Simulation summary

PET-OMat-S (machine-learned potential) predicts that a neutral V_Zn center in Co4ZnGa3 intermetallic in P4/mmm (32-atom supercell, referenced to the pure elements) has an E_form of 2.27 eV. SevenNet-0 (machine-learned potential) predicts that AcCN2F in P21/m has a lowest zone-center optical phonon frequency (negative if imaginary) of 66.50 cm⁻¹.